Computed values

According to r²SCAN, the (110) surface plane of L21 Pd₂ZrAl has a work function Φ of 3.89 eV.
At the GGA-PBEsol level, the (110) surface plane of orthorhombic Sc₂ZrCo in Pnma (no spin) shows a work function Φ of 3.71 eV.
According to r²SCAN, the (015) surface plane of orthorhombic MgCu₂Ga₃ in Immm has a work function Φ of 4.04 eV.
At the r²SCAN level, the (010) surface plane of monoclinic Li₄MgHg in P2₁/m shows a work function Φ of 3.53 eV.
At the r²SCAN level, the (11-20) surface plane of trigonal Ti₂Ta₃Mo₄ in P-3m1 shows a work function Φ of 4.69 eV.
At the r²SCAN level, the (10-10) surface plane of trigonal Ti₆Ga₂N in P-3m1 shows a work function Φ of 4.24 eV.
According to r2SCAN+rVV10, the (331) surface plane of cubic LiSc₂Os in Fm-3m has a work function Φ of 3.36 eV.
At the r²SCAN level, the (11-20) surface of Zr5RuSb3 in P63/mcm shows a work function Φ of 3.72 eV.
According to r²SCAN, the (2-1-12) surface plane of trigonal Hf₆CN₂ in P-31m has a work function Φ of 3.15 eV.
According to r²SCAN, the (131) surface plane of monoclinic Th₃RuTe₂ in C2/m has a work function Φ of 3.33 eV.
At the GGA-PBEsol level, the (310) surface plane of monoclinic Pt₅Ge₂ in C2/c shows a work function Φ of 5.15 eV.
At the r²SCAN level, the (20-3) surface plane of monoclinic Zr₉C₄O₂ in C2/m shows a work function Φ of 3.63 eV.